DFT results

| formula | space group | method | calculated band gap [eV] |
|---|---|---|---|
| beta-strontium carbodiimide | - | HSE | 4.43 |
| CdNaBr3 | R3c, No. 161 | HSE | 3.35 |
| NbRbO2Br2 | Amm2, No. 38 | HSE | 3.54 |
| BeAg2SiTe4 | I-4, No. 82 | HSE | 1.70 |